Nb [No. 229], freestanding 0.7-nm-thick (110)-oriented thin film, 3 atomic layers thick, top surface covered by an ordered oxygen overlayer at 6.4 atoms nm⁻²; RPBE on rescaled r²SCAN geometries (remark: not checked against measurements); oxygen adsorption energy ΔE_ads per adatom (referenced to ½ O₂, negative if favorable, without zero-point correction): -4.19 eV